[HSE] ZnGaInO4 (P2/m), gold at the gallium position, Ga and Zn ordered in rows, charge +1, spin 1/2, about Cs symmetry, nucleus: O with 1 Ga at 1.85 Å, 1 Au at 1.99 Å and 1 Zn at 2.04 Å, 3.42 Å from the atom with the most spin, mean of 2 alike: isotropic hyperfine interaction with the oxygen-17 nucleus = -3.09 MHz, ¹⁷O dipolar hyperfine coupling T (A∥ = a_iso + 2T) = -9.75 MHz, net unpaired spin inside the atomic Voronoi polyhedron = 0.051 electrons, s-projected spin magnetization within the atom's PAW sphere = 0.001 electrons, site-projected net spin of p character (PAW sphere) = 0.043 electrons
[HSE] alpha-quartz SiO2 (P3_221), complex formed by aluminum at the silicon position and aluminum at the silicon position, charge -1, spin 1/2, about C1 symmetry, nucleus: O with 2 Al at 1.81 to 1.82 Å, with the most spin: isotropic hyperfine interaction with the oxygen-17 nucleus = -45.6 MHz, ¹⁷O dipolar hyperfine coupling T (A∥ = a_iso + 2T) = -131 MHz, ¹⁷O quadrupolar coupling constant CQ = -15.4 MHz, asymmetry parameter η = 0.30, net unpaired spin inside the atomic Voronoi polyhedron = 0.890 electrons, s-projected spin magnetization within the atom's PAW sphere = 0.012 electrons
[HSE] β-Ga2O3 (C2/m), complex formed by the oxygen self-interstitial and the oxygen self-interstitial, charge +1, spin 1/2, about C1 symmetry, nucleus: O with 1 O at 1.43 Å and 2 Ga at 1.89 to 1.94 Å, 2.46 Å from the atom with the most spin (remark: this charge is never the stable one): isotropic hyperfine interaction with the oxygen-17 nucleus = -2.46 MHz, ¹⁷O dipolar hyperfine coupling T (A∥ = a_iso + 2T) = -2.95 MHz, ¹⁷O quadrupolar coupling constant CQ = -15.4 MHz, asymmetry parameter η = 0.33, net unpaired spin inside the atomic Voronoi polyhedron = 0.013 electrons, site-projected net spin of p character (PAW sphere) = 0.012 electrons
[r2SCAN on HSE06 geometries] HfZrO4 (Pc), vacancy of Hf next to a vacancy of O, polar orthorhombic phase, Hf and Zr in alternate (001) planes, charge -3, spin 1/2, on the O site with 2 Hf and 1 Zr at a mean 2.11 Å, about C1 symmetry, nucleus: O with 2 Hf at 2.05 to 2.25 Å and 2 Zr at 2.15 to 2.27 Å, 5.44 Å from the atom with the most spin (remark: in a test radical the isotropic part was over 25% off the all-electron value): isotropic hyperfine interaction with the oxygen-17 nucleus = -12.6 MHz, ¹⁷O dipolar hyperfine coupling T (A∥ = a_iso + 2T) = -1.58 MHz
[HSE] ferroelectric orthorhombic HfO2, aluminum at the hafnium position, charge 0, spin 1/2, about C1 symmetry, nucleus: O with 3 Hf at 2.01 to 2.22 Å, 2.67 Å from the atom with the most spin (remark: a lower, rearranged state exists; the electron may be partly the host's own): isotropic hyperfine interaction with the oxygen-17 nucleus = -10.6 MHz, ¹⁷O dipolar hyperfine coupling T (A∥ = a_iso + 2T) = -9.38 MHz, ¹⁷O quadrupolar coupling constant CQ = 1.88 MHz, asymmetry parameter η = 0.48, net unpaired spin inside the atomic Voronoi polyhedron = 0.052 electrons, s-projected spin magnetization within the atom's PAW sphere = 0.002 electrons
[DD-PBE0 on HSE06 geometries] monoclinic ZrO2 (P2_1/c), iron at the zirconium position, charge +1, spin 5/2, about C1 symmetry, nucleus: O with 1 Fe at 1.80 Å and 2 Zr at 2.17 to 2.21 Å, 1.8 Å from the atom with the most spin: isotropic hyperfine interaction with the oxygen-17 nucleus = -5.76 MHz, ¹⁷O dipolar hyperfine coupling T (A∥ = a_iso + 2T) = -4.19 MHz, ¹⁷O quadrupolar coupling constant CQ = -4.78 MHz, net unpaired spin inside the atomic Voronoi polyhedron = 0.147 electrons
[HSE] α-Al2O3 (R-3c), complex formed by the oxygen self-interstitial and the oxygen self-interstitial, charge +1, spin 1/2, about C1 symmetry, nucleus: O with 1 O at 1.33 Å and 1 Al at 1.77 Å, part of the defect and with the most spin: isotropic hyperfine interaction with the oxygen-17 nucleus = -46.0 MHz, ¹⁷O dipolar hyperfine coupling T (A∥ = a_iso + 2T) = -102 MHz, ¹⁷O quadrupolar coupling constant CQ = 14.8 MHz, asymmetry parameter η = 0.81, net unpaired spin inside the atomic Voronoi polyhedron = 0.546 electrons, s-projected spin magnetization within the atom's PAW sphere = 0.009 electrons
[DD-PBE0 on HSE06 geometries] 4H-SiC (P6_3mc), complex formed by interstitial oxygen and fluorine at the carbon position, 4H polytype, charge 0, spin 1/2, on the quasi-cubic site of C, about Cs symmetry, nucleus: O with 2 Si at 1.64 to 1.65 Å, part of the defect, 2.79 Å from the atom with the most spin (remark: probably depends on the cell's size): isotropic hyperfine interaction with the oxygen-17 nucleus = -48.6 MHz, ¹⁷O dipolar hyperfine coupling T (A∥ = a_iso + 2T) = -1.54 MHz, ¹⁷O quadrupolar coupling constant CQ = -5.96 MHz, net unpaired spin inside the atomic Voronoi polyhedron = 0.021 electrons
[HSE] tetragonal TiSrO3, titanium vacancy, charge -1, spin 1/2, about C1 symmetry, nucleus: O with 1 O at 1.32 Å, 1 Ti at 2.39 Å and 4 Sr at 2.74 to 2.84 Å, 1.32 Å from the atom with the most spin (remark: this charge is never the stable one; the state is in doubt; some of the distortion may be the host's own): isotropic hyperfine interaction with the oxygen-17 nucleus = -40.3 MHz, ¹⁷O dipolar hyperfine coupling T (A∥ = a_iso + 2T) = -75.6 MHz, net unpaired spin inside the atomic Voronoi polyhedron = 0.429 electrons, s-projected spin magnetization within the atom's PAW sphere = 0.008 electrons, site-projected net spin of p character (PAW sphere) = 0.353 electrons
[HSE] anatase TiO2 (I41/amd), Ge on Ti's site, charge +1, spin 1/2, about Cs symmetry, nucleus: O with 1 Ge at 1.97 Å and 2 Ti at 2.09 to 2.30 Å, with the most spin: isotropic hyperfine interaction with the oxygen-17 nucleus = -52.4 MHz, ¹⁷O dipolar hyperfine coupling T (A∥ = a_iso + 2T) = -129 MHz, ¹⁷O quadrupolar coupling constant CQ = -13.5 MHz, asymmetry parameter η = 0.45, net unpaired spin inside the atomic Voronoi polyhedron = 0.874 electrons, s-projected spin magnetization within the atom's PAW sphere = 0.013 electrons
[r2SCAN on HSE06 geometries] hafnon (HfSiO4), fluorine at the oxygen position, charge 0, spin 1/2, about Cs symmetry, nucleus: O with 1 Si at 1.65 Å and 2 Hf at 2.15 to 2.18 Å, 2.65 Å from the atom with the most spin (remark: this charge is never the stable one; in a test radical the isotropic part was over 25% off the all-electron value): isotropic hyperfine interaction with the oxygen-17 nucleus = -72.0 MHz, ¹⁷O dipolar hyperfine coupling T (A∥ = a_iso + 2T) = -10.8 MHz
[r2SCAN on HSE06 geometries] cassiterite (SnO2), nitrogen at the oxygen position, charge +3, spin 1, about C1 symmetry, nucleus: O with 1 N at 1.27 Å and 2 Sn at 2.30 to 2.31 Å, 1.27 Å from the atom with the most spin (remark: this charge is never the stable one; in a test radical the isotropic part was over 25% off the all-electron value): isotropic hyperfine interaction with the oxygen-17 nucleus = -30.8 MHz, ¹⁷O dipolar hyperfine coupling T (A∥ = a_iso + 2T) = 19.7 MHz
[PBEsol on HSE06 geometries] A-type La2O3, oxygen vacancy, charge -2, spin 1, on the O site with 4 La at a mean 2.39 Å, about C3v symmetry, nucleus: O with 4 La at 2.34 to 2.43 Å, 4.64 Å from the atom with the most spin, mean of 3 alike: isotropic hyperfine interaction with the oxygen-17 nucleus = -0.22 MHz, ¹⁷O dipolar hyperfine coupling T (A∥ = a_iso + 2T) = -0.80 MHz, ¹⁷O quadrupolar coupling constant CQ = -0.63 MHz, net unpaired spin inside the atomic Voronoi polyhedron = 0.032 electrons
[r2SCAN on HSE06 geometries] Si, complex formed by interstitial oxygen and a nitrogen substitutional, charge 0, spin 1/2, about C1 symmetry, nucleus: O with 2 Si at 1.62 to 1.64 Å, part of the defect, 3.65 Å from the atom with the most spin (remark: in a test radical the isotropic part was over 25% off the all-electron value): isotropic hyperfine interaction with the oxygen-17 nucleus = -2.39 MHz, ¹⁷O dipolar hyperfine coupling T (A∥ = a_iso + 2T) = -0.81 MHz
[PBEsol on HSE06 geometries] cubic Y2O3 (Ia-3), oxygen vacancy, charge +1, spin 1/2, about C1 symmetry, nucleus: O with 4 Y at 2.24 to 2.34 Å, 2.31 Å from the atom with the most spin: isotropic hyperfine interaction with the oxygen-17 nucleus = -6.91 MHz, ¹⁷O dipolar hyperfine coupling T (A∥ = a_iso + 2T) = -1.36 MHz, ¹⁷O quadrupolar coupling constant CQ = -0.95 MHz, net unpaired spin inside the atomic Voronoi polyhedron = 0.030 electrons
[DD-PBE0 on HSE06 geometries] ZnO, gold at the zinc position, charge +2, spin 1/2, about Cs symmetry, nucleus: O with 1 Au at 2.02 Å and 3 Zn at 2.02 to 2.05 Å, 2.79 Å from the atom with the most spin: isotropic hyperfine interaction with the oxygen-17 nucleus = -0.86 MHz, ¹⁷O dipolar hyperfine coupling T (A∥ = a_iso + 2T) = -3.83 MHz, ¹⁷O quadrupolar coupling constant CQ = -6.52 MHz, net unpaired spin inside the atomic Voronoi polyhedron = 0.012 electrons